DFT results

Within DFT (r2SCAN), monoclinic Fe2Co3Sn (C2/m, monoclinic) is found to have a net magnetization of 1.82 μB per atom.